Computed values

When an O atom (bonded to 2 In and 1 Zn at 1.94 to 2.19 Å) in low-density amorphous InGaZnO4 (5.24 g/cm³) (defect-free, quenched sample 8) is calculated with LAK on r²SCAN geometries (remark: such values missed their lab check; a learned potential made the glass), the ¹⁷O quadrupole coupling C_Q (eQV_zz/h) is 4.81 MHz.
We ran HSE06-D3(BJ)//r²SCAN+rVV10 on the reaction O-H* + RuCp2 → O-Ru(C5H5)* + CpH (RuCp2 = bis(cyclopentadienyl)ruthenium) on a-SiO2 with an OH site density of 4.1 sites/nm² (1.45 nm² cell) (remark: r2SCAN+rVV10 missed its lab check on barriers; one patch of a glass that a learned potential made; the adsorbed and transition states count from slightly different forms of the surface; the reference surface relaxed to a lower form; the slab has a lower form) and found that its activation barrier from the adsorbed state is 1.84 eV.